First-principles data

CuAg₆(112̄0) slab (R3̄, #148), 3.7 Å film
functional: DFT (r2SCAN)
average nearest-neighbour interatomic distance: 2.727 Å
extent of the slab's atomic coordinates along the surface normal: 2.946 Å
shortest interatomic distance: 2.718 Å

LuRbO₂(112̄0) slab (P6₃/mmc, #194), 6.8 Å film
functional: hybrid DFT (HSE06)
average nearest-neighbour interatomic distance: 2.264 Å
extent of the slab's atomic coordinates along the surface normal: 6.875 Å
shortest interatomic distance: 2.059 Å

TlHgRbCl₆(112̄0) slab (P312, #149), 13.6 Å film
functional: DFT (PBEsol)
average nearest-neighbour interatomic distance: 2.522 Å
extent of the slab's atomic coordinates along the surface normal: 13.35 Å
shortest interatomic distance: 2.298 Å

Zn₅Pd₆Mg(010) slab (Cmmm, #65), 6.1 Å film
functional: DFT (r2SCAN)
average nearest-neighbour interatomic distance: 2.615 Å
extent of the slab's atomic coordinates along the surface normal: 4.231 Å
shortest interatomic distance: 2.583 Å

Pt₂Fe(001) slab (I4/mmm, #139), 22.6 Å film
functional: DFT (PBEsol)
average nearest-neighbour interatomic distance: 2.611 Å
extent of the slab's atomic coordinates along the surface normal: 20.44 Å
shortest interatomic distance: 2.584 Å

CaZnIn4, (110) film, about 13 Å thick (on the ordered crystal's own axes), with Mg for the outermost Ca
functional: DFT (PBEsol)
average nearest-neighbour interatomic distance: 2.860 Å
height difference Δz between the highest and lowest atoms: 12.25 Å
nearest-neighbour separation between a substitutional atom and the host film: 2.980 Å

CoMoNb₂(110) slab (P4/mmm, #123), 6.7 Å film
functional: DFT (PBEsol)
average nearest-neighbour interatomic distance: 2.603 Å
extent of the slab's atomic coordinates along the surface normal: 4.415 Å
shortest interatomic distance: 2.461 Å

Cu₂BaP₄(010) slab (Fddd, #70), 7.5 Å film
functional: DFT (r2SCAN)
average nearest-neighbour interatomic distance: 2.359 Å
extent of the slab's atomic coordinates along the surface normal: 6.421 Å
shortest interatomic distance: 2.174 Å

MoZr₂Mg(110) slab (P4/mmm, #123), 9.6 Å film
functional: DFT (r2SCAN)
average nearest-neighbour interatomic distance: 2.826 Å
extent of the slab's atomic coordinates along the surface normal: 7.378 Å
shortest interatomic distance: 2.690 Å

SnLa₂I₂ (P3̄m1, #164), 2D sheet, 3 layers
functional: HSE06+D3
average nearest-neighbour interatomic distance: 3.254 Å
height difference Δz between the highest and lowest atoms: 29.64 Å
avg. interlayer spacing: 11.07 Å

InSn2 (I4/mmm), (001) surface, 14.7 Å film
functional: DFT (r2SCAN)
average nearest-neighbour interatomic distance: 3.294 Å
extent of the slab's atomic coordinates along the surface normal: 12.16 Å
shortest interatomic distance: 3.294 Å

ordered LiNbSe₁.₅S₀.₅(112̄0) slab (P3m1, #156), 5.2 Å film
functional: DFT (r2SCAN)
average nearest-neighbour interatomic distance: 2.477 Å
extent of the slab's atomic coordinates along the surface normal: 4.030 Å
shortest interatomic distance: 2.347 Å

SnPb₄SeTe₄(110) slab (I4mm, #107), 6.4 Å film
functional: hybrid DFT (HSE06)
average nearest-neighbour interatomic distance: 2.946 Å
extent of the slab's atomic coordinates along the surface normal: 3.266 Å
shortest interatomic distance: 2.783 Å

AlCrTiC(112̄0) slab (P6̄m2, #187), 5.8 Å film
functional: DFT (r2SCAN)
average nearest-neighbour interatomic distance: 2.113 Å
extent of the slab's atomic coordinates along the surface normal: 4.597 Å
shortest interatomic distance: 1.893 Å

CdCa₂I₆ (P3̄1m, #162), 2D sheet, 4 layers
functional: HSE06+D3
average nearest-neighbour interatomic distance: 3.049 Å

PtIr₈(101) slab (I4/mmm, #139), 10.4 Å film
functional: DFT (r2SCAN)
average nearest-neighbour interatomic distance: 2.612 Å
extent of the slab's atomic coordinates along the surface normal: 8.932 Å
shortest interatomic distance: 2.569 Å